First-principles data

| Formula | Symmetry | Case | Method | Result | experiment |
|---|---|---|---|---|---|
| orthorhombic CoZr₃ | Cmcm | +0.75% shear strain between [010] and [001] | GGA-PBEsol | density of states within about 0.2 eV of the Fermi level 1.137 states/eV per atom; energy relative to the unstrained cell 0.143 meV/atom; shear stress 0.322 GPa | - |
| rhombohedral RhTi₂N | R3̄m | - | r²SCAN | lowest optical phonon at the zone centre (negative if imaginary) 111.2 cm⁻¹; resistivity from phonons at 300 K (in the basal plane) 30.68 μΩ cm; resistivity from phonons at 300 K (along c) 67.20 μΩ cm; electron-phonon coupling constant λ 0.703; electrons' mean free path at 300 K 2.751 nm | - |
| orthorhombic Mn₆Ta₃ZrHf₂ | Cmmm | - | r²SCAN | lattice constant a 4.376 Å; lattice constant b 13.12 Å; lattice constant c 6.227 Å; density 12.27 g/cm³; mean distance to the nearest neighbour 2.659 Å | - |
| rhombohedral HgMnSe₂ | R3̄m | - | AM05 | density of states within about 0.2 eV of the Fermi level 0.379 states/eV per atom; mean Fermi velocity 3.353 10⁵ m/s; spin polarisation near the Fermi level -36.74 %; largest spin moment on one atom 2.674 μB | - |
| tetragonal Al₄As₂PSb | I4̄ | - | MS1 | volume 24.0 Å³ per atom | - |
| Ti3Mo3Ge2Si | P-62m | - | mBEEF | calculated band gap 0.00 eV | - |
| orthorhombic Ca₄OS₃ | Pmn2₁ | +1.2% shear strain between [100] and [010] | PBE0 | calculated band gap 4.58 eV | - |
| trigonal WVTi | P3m1 | - | RPA@r²SCAN | energy of formation 0.00 eV per atom | - |
| tetragonal PdZr₂Ge | P4/mmm | - | GGA-PBEsol | density of states within about 0.2 eV of the Fermi level 0.873 states/eV per atom; mean Fermi velocity 3.480 10⁵ m/s; Drude plasma energy (mean over directions) 4.749 eV; Drude plasma energy (in the basal plane) 5.196 eV; Drude plasma energy (along c) 3.696 eV; resistivity times mean free path, ρλ (mean over directions) 9.694 10⁻¹⁶ Ω m² | - |
| Ca2IrAgC | P4/mmm | - | GGA-PBEsol | energy of formation -0.26 eV per atom | - |
| monoclinic Ta₂TiBaO₈ | C2/m | - | HSE06+BSE | binding energy of the lowest direct exciton 1.087 eV; energy of the lowest bright exciton 3.910 eV; refractive index at 589 nm with excitons 2.026 | - |
| tetragonal InGaSrS₄ | P4/nbm | - | r²SCAN+D3(BJ)-ATM+SOC | volume 24.4 Å³ per atom | - |
| monoclinic Nb₂PbO₆ | C2/m | - | AM05 | hole mass (harmonic mean over directions) 0.725 m_e; shear modulus (Hill average) 42.54 GPa; Young's modulus (Hill average) 110.7 GPa; Poisson's ratio (Hill average) 0.301; longitudinal speed of sound in a polycrystal 4.968 km/s | Nb2PbO6 (Amm2): Young's modulus = 40 GPa (poled ceramic); Nb2PbO6 (phase not stated): longitudinal speed of sound = 3300 m/s (ceramic) |
| rhombohedral ordered Mg₀.₂Zn₀.₈S | R3m | - | PET-OMAD-S+D3(BJ) (machine-learned potential) | shear modulus (Hill average) 27.99 GPa; Young's modulus (Hill average) 74.80 GPa; elastic constant C11 123.0 GPa; elastic constant C12 56.48 GPa; elastic constant C13 47.92 GPa; elastic constant C33 134.6 GPa | - |
| FeTaO4 | F222 | - | HSE | energy of formation -2.45 eV per atom | - |
| tetragonal Ti₃TaGe₂ | I4mm | - | optB88-vdW | calculated band gap 0.00 eV | - |